formula  space group  method  remark  highest phonon wavenumber at q = 0 (without LO–TO splitting) [cm⁻¹]
NaH2S(SeH)  Cc  r2SCAN meta-GGA  without LO-TO splitting  2552